{"formula": "Au1 Ru2 Zn9", "sg": "P4/mmm, tetragonal", "case": "Au-197 Mossbauer data", "xc": "DFT (r2SCAN)", "Au quadrupole splitting [mm/s]": 0.05}
{"formula": "Cu2 Pd1 Pt1", "sg": "P4/mmm, tetragonal", "xc": "DFT (r2SCAN)", "EFG V_zz (Pt) [×10²¹ V/m²]": -1.34, "EFG asymmetry parameter η at the Pt site": 0.00}
{"formula": "Bi1 Ca4 S1 Sb1", "sg": "I4mm, tetragonal", "xc": "HSE06 + spin-orbit coupling", "undoped electrical conductivity over relaxation time at 600 K [×10¹⁸ per Ω m s]": 0.00012, "undoped electrical conductivity over relaxation time at 900 K [×10¹⁸ per Ω m s]": 0.0069}
{"formula": "ordered Cs₁.₅Rb₀.₅AuP", "sg": "Pm, monoclinic", "xc": "r²SCAN+rVV10", "EFG V_zz (Au) [×10²¹ V/m²]": -60.5, "EFG asymmetry parameter η at the Au site": 0.04}
{"formula": "Fe5 Ni2", "sg": "I4/mmm, tetragonal", "xc": "r²SCAN + spin-orbit coupling", "MAE density [MJ/m³]": -0.14, "E_MCA [meV per magnetic atom]": -0.0099}
{"formula": "α-silver vanadium trioxide", "xc": "DFT (r2SCAN)", "RMS atomic displacement (O, a axis, 298 K) [Å]": 0.167, "root mean square displacement (RMSD) of O along the crystallographic b axis at 298 K [Å]": 0.174, "rms thermal displacement of O atoms parallel to c at 298 K [Å]": 0.148}
{"formula": "monoclinic zirconium(IV) oxide", "case": "substitutional Gd on the Zr site (Gd_{Zr}), under the most favorable growth conditions for the defect", "xc": "r²SCAN with HSE06 band edges", "formation energy with the Fermi level at midgap [eV]": 0.20}
{"formula": "As1 F1 Ir1 La1", "sg": "P4/nmm, tetragonal", "xc": "DFT (r2SCAN)", "Ir quadrupolar coupling constant C_Q (absolute value) [MHz]": 168, "Ir NQR frequency ν_NQR (highest line) [MHz]": 84.0}
{"formula": "Fr5AuO2Te", "sg": "P4/mmm", "xc": "r²SCAN+rVV10", "EFG V_zz (Au) [×10²¹ V/m²]": -61.3, "EFG asymmetry parameter η at the Au site": 0.00, "Au quadrupolar coupling constant C_Q (absolute value) [MHz]": 810, "Au NQR frequency ν_NQR (highest line) [MHz]": 405}
{"formula": "In1 Pt2 U2", "sg": "P4/mbm, tetragonal", "xc": "DFT (r2SCAN)", "EFG V_zz (Pt) [×10²¹ V/m²]": 28.1, "EFG asymmetry parameter η at the Pt site": 0.42}
{"formula": "MoN on CdTe(110)", "xc": "DFT (r2SCAN)", "interface energy [J/m2]": 0.60}
{"formula": "Lu₂Si₂O₇ (lutetium disilicate)", "sg": "C2/m, monoclinic", "case": "holes", "xc": "HSE06 + spin-orbit coupling", "S at carrier concentration 1e+18 cm⁻³ and T = 900 K [μV K⁻¹]": 852, "S at carrier concentration 1e+19 cm⁻³ and T = 900 K [μV K⁻¹]": 654, "S at carrier concentration 1e+20 cm⁻³ and T = 900 K [μV K⁻¹]": 456, "S at carrier concentration 1e+21 cm⁻³ and T = 900 K [μV K⁻¹]": 262}
{"formula": "Ga5 Ir1 Sc2", "sg": "I4/mmm, tetragonal", "case": "Ir-193 Mossbauer data", "xc": "DFT (r2SCAN)", "Ir quadrupole splitting [mm/s]": 0.51, "EFG V_zz (Ir) [×10²¹ V/m²]": 3.34, "EFG asymmetry parameter η at the Ir site": 0.00}
{"formula": "Al1 Co1 Rh2", "sg": "Fm3̄m, cubic", "xc": "DFT (r2SCAN)", "hull distance [meV per atom]": 37, "electronic density of states at the Fermi level N(E_F) [per eV per atom]": 0.41, "bare Sommerfeld coefficient [mJ/(mol K²)]": 3.88}
{"formula": "H3 Ir1 Y1", "sg": "Cmcm, orthorhombic", "xc": "DFT (r2SCAN)", "EFG V_zz (Ir) [×10²¹ V/m²]": 21.1, "EFG asymmetry parameter η at the Ir site": 0.03, "Ir quadrupolar coupling constant C_Q (absolute value) [MHz]": 417, "Ir NQR frequency ν_NQR (highest line) [MHz]": 208}
{"formula": "cubic sodium monosulfide", "case": "substitutional P on the S site (P_{S}), under the most favorable growth conditions for the defect", "xc": "r²SCAN with HSE06 band edges", "formation energy at the VBM for charge state +3 [eV]": 0.19}
{"formula": "Ba2 Ge1 Se4", "sg": "P2₁/m, monoclinic", "xc": "r²SCAN + spin-orbit coupling", "Seebeck coefficient S of the undoped material at 900 K along the principal axis of lowest conductivity [μV K⁻¹]": 2}
{"formula": "Ir1 La7 Rh4", "sg": "Cm, monoclinic", "case": "Ir-193 Mossbauer data", "xc": "DFT (r2SCAN)", "Ir quadrupole splitting [mm/s]": 0.62, "EFG V_zz (Ir) [×10²¹ V/m²]": 3.80, "EFG asymmetry parameter η at the Ir site": 0.56}
{"formula": "Hg2 S3 Zn1", "sg": "P3m1, trigonal", "case": "holes", "xc": "r²SCAN + spin-orbit coupling", "remark": "The undoped crystal's own electrons and holes change the coefficient by 10 μV/K or more up to 10¹⁹ per cm³ at 600 K and up to 10¹⁹ at 900 K, and the second set's often at heavier doping and lower temperature too. Those values, of which some even have their sign reversed, hang on the gap, and on giving electrons and holes the same relaxation time. r2SCAN usually makes a gap too narrow. HSE06 gives these bands a gap of 0.97 eV", "S at carrier concentration 1e+18 cm⁻³ and T = 600 K [μV K⁻¹]": -13}
{"formula": "Mo2 Pd1 V3", "sg": "P4/mmm, tetragonal", "xc": "r²SCAN + spin-orbit coupling", "MAE density [MJ/m³]": -0.16, "E_MCA [meV per magnetic atom]": -0.043}
{"formula": "BiInO4", "sg": "P2/c", "case": "holes", "xc": "HSE06 + spin-orbit coupling", "S at carrier concentration 1e+18 cm⁻³ and T = 600 K [μV K⁻¹]": 848, "S at carrier concentration 1e+19 cm⁻³ and T = 600 K [μV K⁻¹]": 649, "S at carrier concentration 1e+20 cm⁻³ and T = 600 K [μV K⁻¹]": 451, "S at carrier concentration 1e+21 cm⁻³ and T = 600 K [μV K⁻¹]": 257}
{"formula": "Ir1 La2 Rh1", "sg": "Amm2, orthorhombic", "xc": "DFT (r2SCAN)", "EFG V_zz (Ir) [×10²¹ V/m²]": 18.1, "EFG asymmetry parameter η at the Ir site": 0.27, "Ir quadrupolar coupling constant C_Q (absolute value) [MHz]": 357, "Ir NQR frequency ν_NQR (highest line) [MHz]": 180}
{"formula": "Ba3 Pd8 Pt1", "sg": "R3̄m, rhombohedral", "xc": "DFT (r2SCAN)", "EFG V_zz (Pt) [×10²¹ V/m²]": -26.6, "EFG asymmetry parameter η at the Pt site": 0.00}
{"formula": "C1 Mn1 O5", "sg": "P1, triclinic", "xc": "r²SCAN+U+rVV10", "d_NN(O–O) [Å]": 1.22, "shortest C–O distance [Å]": 1.26, "shortest Mn–O distance [Å]": 2.10}